{"compound": "trigonal Al2Ga2P3As(11-20)", "space_group": "P3m1, #156", "system": "film thickness 9.7 Å", "method": "PBEsol", "electron affinity [eV]": 4.02}
{"compound": "Cs2SiH6", "space_group": "Fm-3m", "system": "(110) surface, 5.9 Å film", "method": "LDA", "electron affinity [eV]": 2.19}
{"compound": "orthorhombic AlInS3", "space_group": "Cmc21, #36", "system": "freestanding sheet, 1 ML", "method": "r²SCAN+rVV10", "electron affinity [eV]": 4.45}
{"compound": "monoclinic Pb6Se5(010)", "space_group": "C2/m, #12", "system": "film thickness 6.3 Å", "method": "r2SCAN", "electron affinity [eV]": 4.81}
{"compound": "monoclinic SnMgSi2O6(001)", "space_group": "C2/c, #15", "system": "film thickness 5.1 Å", "method": "LDA", "electron affinity [eV]": 2.66}
{"compound": "orthorhombic TaYO4(100)", "space_group": "Pmn21, #31", "system": "film thickness 8.9 Å", "method": "PBEsol", "electron affinity [eV]": 2.21}
{"compound": "HfTiNiSi2", "space_group": "I-4m2", "system": "(100) surface, 3.8 Å film", "method": "HSE06", "electron affinity [eV]": 3.16}
{"compound": "Rb2Ni3S4", "space_group": "Fmmm", "system": "(110) surface, 5.0 Å film", "method": "HSE06", "electron affinity [eV]": 2.46}